{"compound": "pristine GaAs(110) surface", "system": "reaction AlMe3 → AlMe2* + Me* (dissociative adsorption), A = 1.35 nm² per surface cell", "method": "r²SCAN+rVV10", "length of the new Al-As bond in the product [Å]": 2.44, "length of the new C-Ga bond in the product [Å]": 1.97}
{"compound": "clean (001) surface of InAs in the β2(2×4) structure", "system": "reaction Al(CH3)3(g) → Al(CH3)2* + CH3* (dissociative adsorption; Al(CH3)2 goes to the As atom and CH3 to the In atom) at a threefold atom at the trench's edge and the dimer atom that it bears (bare In and bare As), A = 2.96 nm² per surface cell", "method": "r²SCAN+rVV10", "length of the new Al-As bond in the product [Å]": 2.40, "length of the new C-In bond in the product [Å]": 2.19}